Formula & Symmetry & Method & Cd4HgSeTe4–Mg4HgSeTe4 mixing energy (Imm2 endmembers as reference) [meV per atom] \\
\hline
Mg2Cd2HgSeTe4 & Cm & vdW-DF-cx & 0.038 \\